DFT results

crystal & symmetry & case & functional & length of the shortest B–O bond at the defect center [Å] & mean bond length d_B–O over 2 bonds of the defect B whose shortest bond to O is the longer of the two [Å] \\
\hline
wurtzite BeO & P63mc & B on Be's site next to B on Be's site, charge -1, C1 symmetry & RPBE at r2SCAN's lattice & 1.447 & 1.516 \\